First-principles data

crystal & space group & method & vibrational frequency with the highest IR intensity [cm-1] & infrared intensity I_IR of the strongest IR-active phonon [km/mol] & sum of IR intensities [km/mol] & maximum polar-mode LO frequency ω_LO [cm-1] \\
\hline
As2Te3O11 & P-1, #2 & r2SCAN+rVV10 and r2SCAN & 748 & 2674 & 15158 & 893 \\